Calculated properties

Calculations on M-YTaO4 (C2/c) with PBEsol yield a ΔE relative to P$\bar{4}$m2 of -197.7 meV atom⁻¹.
With PBEsol, we obtain for hafnium titanate (HfTiO$_4$) (Cmmm) a ΔE relative to P$\bar{4}$m2 of -56.51 meV atom⁻¹.
With PBE, we obtain for hafnium tin oxide (HfSnO$_4$) (Cmmm) a ΔE relative to P$\bar{4}$m2 of -85.06 meV atom⁻¹.
Calculations on zinc cadmium telluride (ZnCdTe$_2$) (R3m) with PBEsol yield a ΔE relative to P$\bar{4}$m2 of 7.56 meV atom⁻¹.